formula & space group & case & functional & remark & result \\
\hline
4H-silicon carbide & - & Al_Si-B_Si complex, 4H polytype, charge -1, Cs symmetry, local vibrational mode: the highest of 3 & HSE06 at r2SCAN's lattice & may lie within the host's longitudinal optical band & harmonic frequency 996 1/cm \\
H-terminated Si(100)-(2×1) (one H per dimer atom) & - & band of the symmetric C-H stretch of CH3 bonded to C (3 modes per cell) at the reacting site after the step Si-H* + Hf(NEtMe)4 → Si-Hf(NEtMe)3* + HNEtMe, 1.2 nm² supercell & r2SCAN+rVV10 & the product may have lower forms & intensity-weighted mean harmonic frequency 3011 1/cm; anharmonic wavenumber ν̃_anh (Morse approximation) 2882 1/cm; harmonic vibrational frequency upon H-to-D isotopic substitution 2163 1/cm \\
alpha-Al2O3 & R-3c & C on Al's site next to Mg on Al's site, charge 0, C1 symmetry, local vibrational mode: the 3rd highest of 3, mostly of atoms other than the defect's C & RPBE at r2SCAN's lattice & its lab check passed, but had no case like this & harmonic frequency 1032 1/cm \\
β-Si3N4(0001) with 6.0 NH2 and 6.0 NH per nm² & - & band of the antisymmetric N-H stretch of weakly hydrogen-bonded NH2 bonded to Si (5 modes per cell) at the reacting site before the step N-H* + Hf(NMe2)4 → N-Hf(NMe2)3* + HNMe2, 1.5 nm² cell & r2SCAN+rVV10 & such values missed their lab check in r2SCAN+rVV10 & intensity-weighted mean harmonic frequency 3600 1/cm; harmonic vibrational frequency upon H-to-D isotopic substitution 2654 1/cm \\